1. copper(III) fluoride [R-3c], -1.2% equibiaxial strain in (10-10): PBEsol (remark: without LO-TO splitting) highest Γ-point phonon frequency 568 cm-1